Computed values

PBEsol+D3 predicts that the F_i⁰ defect in GeSi2N4 (Imma, no. 74) (pure-element reservoirs, 28-atom supercell) (remark: doubtful: it includes the strain energy of another functional's geometry) has a formation enthalpy of 1.44 eV.
AM05 gives the (110) GeNiSi surface (F-43m, no. 216) (film thickness 5.9 Å) (remark: doubtful: it includes the strain energy of another functional's geometry) a surface energy γ of 1.29 J/m².
DFT-PBEsol predicts that NbSSe (P-3m1, no. 164) has a calculated electronic band gap of 0.00 eV.
DFT-PBE gives the (11-20) surface of MgCdZn2O4 (P3m1) (8.4 Å film) an ionization potential (IP) of 5.80 eV.
DFT (r2SCAN) predicts that the (001) tetragonal rutile VO2 surface (film thickness 4.2 Å) has a conduction band minimum below the vacuum level of 5.04 eV.
DFT (LDA) gives the (100) surface of CaMn2Ge2 (I4/mmm) (7.9 Å film) a magnetic moment per atom of 0.97 μB/atom.
DFT-PBEsol gives B2 CoAl (Pm-3m, no. 221) a lattice parameter a of 2.823 Å, a crystallographic density Dx of 6.345 g cm⁻³, an average nearest-neighbor distance ⟨dNN⟩ of 2.444 Å and an average bond length from Co to its 8 closest atoms of 2.444 Å. Measurements on it find a = 2.863 Å (B2) and a density of 6.14 g/cm³ (B2, from lattice parameters).
DFT (r2SCAN) predicts that ZnIn2Te4 (I-42m, no. 121) has a crystallographic density Dx of 5.541 g cm⁻³, an average nearest-neighbor distance ⟨dNN⟩ of 2.712 Å, a lattice parameter a of 6.243 Å, a unit-cell parameter c of 12.39 Å and an average bond length from Te to its 3 closest atoms of 2.768 Å. In experiments on ZnIn2Te4 (defect chalcopyrite, I-4), the density is 5.83 g/cm³.